formula & space group & case & theory & result \\
\hline
NbFeSb & F-43m & - & r²SCAN & cell volume per atom 17.3 A^3/atom \\
NaNbSe$_2$ & P6$_3$/mmc, no. 194 & (0001) biaxial strain, ε = +2.4% & GW (G0W0@PBEsol) & calculated band gap E$_g$ 0.80 eV \\
HgLi$_4$Na$_2$Pb & P4/mmm, no. 123 & - & WC & DOS within ~0.2 eV of E$_F$ 0.425 states/eV per atom \\
Ge$_2$Si & I-4m2, no. 119 & - & GGA-PBEsol & CBM effective mass 0.26 mₑ \\